First-principles data

r²SCAN on HSE06 geometries run on α-Al2O3, hafnium-hydrogen pair (Hf_Al–H_i), charge -1, spin 1/2, about C1 symmetry, nucleus: O with 4 Al at 1.84 to 1.98 Å, 3.2 Å from the atom with the most spin finished: ¹⁷O NQCC = 2.34 MHz, net unpaired spin inside the atomic Voronoi polyhedron = 0.036 electrons
r²SCAN on HSE06 geometries run on monoclinic ZrO2 [P21/c], Cd on Zr's site, charge -1, spin 1/2, about C1 symmetry, nucleus: O with 3 Zr at 2.08 to 2.17 Å and 1 O at 2.39 Å, 2.39 Å from the atom with the most spin (remark: this charge is never the stable one) finished: ¹⁷O NQCC = -2.97 MHz, net unpaired spin inside the atomic Voronoi polyhedron = 0.205 electrons
HSE run on cubic Y2O3 [Ia-3, cubic], nitrogen-vacancy pair (N_O–V_Y), charge 0, spin 1, on the Y site with 6 O at a mean 2.28 Å, about C1 symmetry, nucleus: O with 4 Y at 2.29 to 2.31 Å, 3.71 Å from the atom with the most spin (remark: the sign means little, as η is near 1) finished: ¹⁷O NQCC = 0.82 MHz, η_Q = 0.99
HSE run on monoclinic HfO2, strontium-tantalum pair (Sr_Hf–Ta_Hf), charge -2, spin 1/2, about C1 symmetry, nucleus: O with 1 Hf at 1.98 Å, 1 Ta at 2.00 Å and 1 Sr at 2.43 Å, 2.0 Å from the atom with the most spin (remark: the sign means little, as η is near 1) finished: ¹⁷O NQCC = -2.11 MHz, η_Q = 0.90
r²SCAN on HSE06 geometries run on InGaZnO4 [P2/m, monoclinic], nitrogen-nitrogen pair (N_O–N_O), Ga and Zn ordered in rows, charge -1, spin 1/2, on the O site with 2 Ga and 2 Zn at a mean 2.03 Å and the O site with 2 Ga and 2 Zn at a mean 2.03 Å, about C1 symmetry, nucleus: O with 2 Ga at 1.87 to 2.19 Å and 2 Zn at 1.97 Å, 2.77 Å from the atom with the most spin (remark: the sign means little, as η is near 1) finished: ¹⁷O NQCC = -2.70 MHz
DD-PBE0 on HSE06 geometries run on HfZrO4 [Pc], Co on Hf's site, polar orthorhombic phase, Hf and Zr in alternate (001) planes, charge -3, spin 1, about C1 symmetry, nucleus: O with 2 Zr at 1.97 to 2.04 Å, 1 Co at 2.02 Å and 1 Hf at 2.88 Å, 2.02 Å from the atom with the most spin (remark: the sign means little, as η is near 1) finished: ¹⁷O NQCC = -1.64 MHz
HSE run on tetragonal SrTiO3, sodium-sodium pair (Na_Sr–Na_Sr), charge -1, spin 1/2, about C1 symmetry, nucleus: O with 2 Ti at 1.90 to 1.98 Å and 2 Sr at 2.69 to 2.73 Å, 2.72 Å from the atom with the most spin, mean of 2 alike (remark: this charge is never the stable one; some of the distortion may be the host's own; the sign means little, as η is near 1) finished: ¹⁷O NQCC = -1.32 MHz, η_Q = 0.98
r²SCAN on HSE06 geometries run on hexagonal La2O3 [P-3m1], Zr on La's site next to a vacancy of O, charge -2, spin 3/2, on the O site with 4 La at a mean 2.39 Å, about C3v symmetry, nucleus: O with 1 Zr at 2.06 Å and 3 La at 2.41 to 2.61 Å, 2.61 Å from the atom with the most spin, mean of 3 alike finished: ¹⁷O NQCC = -1.21 MHz, net unpaired spin inside the atomic Voronoi polyhedron = 0.110 electrons
r²SCAN on HSE06 geometries run on rock-salt MgO, boron-lithium pair (B_Mg–Li_Mg), charge +1, spin 1/2, about Cs symmetry, nucleus: O with 5 Mg at 2.13 to 2.20 Å, with the most spin (remark: HSE06, which gave the structure, may spread the hole too far) finished: ¹⁷O NQCC = -10.1 MHz, net unpaired spin inside the atomic Voronoi polyhedron = 0.544 electrons
r²SCAN on HSE06 geometries run on rutile TiO2 [P4_2/mnm, tetragonal], substitutional technetium impurity at the titanium site (Tc_Ti), charge -2, spin 3/2, about Cs symmetry, nucleus: O with 2 Ti at 1.93 to 1.95 Å and 1 Tc at 2.00 Å, 2.0 Å from the atom with the most spin (remark: this charge is never the stable one) finished: ¹⁷O NQCC = -2.22 MHz, net unpaired spin inside the atomic Voronoi polyhedron = 0.073 electrons
HSE run on HfSiO4 [I4_1/amd, tetragonal], titanium-vacancy pair (Ti_Hf–V_O), charge +1, spin 1/2, about Cs symmetry, nucleus: O with 1 Si at 1.62 Å, 1 Hf at 2.09 Å and 1 Ti at 2.16 Å, 2.16 Å from the atom with the most spin, mean of 2 alike (remark: the sign means little, as η is near 1) finished: ¹⁷O NQCC = -2.78 MHz, η_Q = 0.90
r²SCAN on HSE06 geometries run on α-quartz SiO2 [P3_221, trigonal], arsenic-tin pair (As_Si–Sn_Si), charge 0, spin 1/2, about C1 symmetry, nucleus: O with 1 Si at 1.63 Å and 1 As at 1.83 Å, 1.83 Å from the atom with the most spin (remark: this charge is never the stable one) finished: ¹⁷O NQCC = -5.94 MHz, net unpaired spin inside the atomic Voronoi polyhedron = 0.221 electrons
r²SCAN on HSE06 geometries run on bixbyite In2O3, substitutional molybdenum impurity at the indium site (Mo_In), charge +2, spin 1/2, on the In site with 6 O at a mean 2.19 Å, about C2 symmetry, nucleus: O with 1 Mo at 1.93 Å and 3 In at 2.29 to 2.36 Å, 1.93 Å from the atom with the most spin, mean of 2 alike finished: ¹⁷O NQCC = 2.50 MHz, net unpaired spin inside the atomic Voronoi polyhedron = 0.050 electrons
r²SCAN on HSE06 geometries run on β-Ga2O3 [C2/m, monoclinic], indium-lithium pair (In_Ga–Li_Ga), charge -1, spin 1/2, on the Ga site with 4 O at a mean 1.84 Å and the Ga site with 6 O at a mean 2.00 Å, about C1 symmetry, nucleus: O with 3 Ga at 1.85 to 1.95 Å, 2.76 Å from the atom with the most spin finished: ¹⁷O NQCC = 6.94 MHz, net unpaired spin inside the atomic Voronoi polyhedron = 0.017 electrons
r²SCAN on HSE06 geometries run on zircon (ZrSiO4), nitrogen-phosphorus pair (N_O–P_Si), charge +1, spin 1/2, about Cs symmetry, nucleus: O with 1 P at 1.54 Å and 2 Zr at 2.20 to 2.42 Å, 2.43 Å from the atom with the most spin finished: ¹⁷O NQCC = -5.07 MHz, net unpaired spin inside the atomic Voronoi polyhedron = 0.022 electrons
DD-PBE0 on HSE06 geometries run on wurtzite ZnO, substitutional molybdenum impurity at the zinc site (Mo_Zn), charge +3, spin 1/2, about Cs symmetry, nucleus: O with 3 Zn at 1.95 to 1.98 Å and 1 Mo at 2.16 Å, 2.16 Å from the atom with the most spin (remark: the sign means little, as η is near 1) finished: ¹⁷O NQCC = 0.45 MHz